Calculated properties

Task: estimate the PBEsol+DMFT result for ZrFe2In (P4/mmm).
Answer: largest lasting moment of a d shell in the paramagnet 0.698 μB, largest instantaneous moment of a d shell 1.850 μB and mass enhancement of the quasiparticles 1.973

Task: estimate the PBEsol+DMFT result for rhombohedral CuS (copper(II) sulfide) (R3m, no. 160).
Answer: largest lasting moment of a d shell in the paramagnet 0.014 μB, largest instantaneous moment of a d shell 0.411 μB and mass enhancement of the quasiparticles 1.006

Task: estimate the PBEsol+DMFT result for Ba2CoCuN (P4/mmm).
Answer: largest lasting moment of a d shell in the paramagnet 0.901 μB, largest instantaneous moment of a d shell 1.715 μB and mass enhancement of the quasiparticles 2.255

Q: What does PBEsol+DMFT give for orthorhombic MgO₅V₂ (Cmcm, no. 63) (+2.4% uniaxial strain along [001])?
A: The largest lasting moment of a d shell in the paramagnet is 1.014 μB and the largest instantaneous moment of a d shell is 1.592 μB.

Q: What does PBEsol+DMFT give for tetragonal CoMn₁₄Ru (P4/mmm, no. 123)?
A: The largest lasting moment of a d shell in the paramagnet is 0.796 μB, the largest instantaneous moment of a d shell is 2.192 μB and the mass enhancement of the quasiparticles is 1.768.

Q: What does PBEsol+DMFT give for LaTiAl2O6 (P-3m1)?
A: The largest lasting moment of a d shell in the paramagnet is 0.986 μB and the largest instantaneous moment of a d shell is 1.309 μB.

Q: What does PBEsol+DMFT give for tetragonal AsFePdPt₄ (P4/mmm, no. 123)?
A: The largest lasting moment of a d shell in the paramagnet is 3.041 μB and the largest instantaneous moment of a d shell is 3.147 μB.

Q: What does PBEsol+DMFT give for LiLa2RuO6 (P21/c)?
A: The largest lasting moment of a d shell in the paramagnet is 2.320 μB and the largest instantaneous moment of a d shell is 2.645 μB.